[DFT (r2SCAN)] LaNi3Cu2 (space group Cmmm, no. 65): interband ε_2 at 3 eV = 9.9, interband ε_2 at 5 eV = 7.6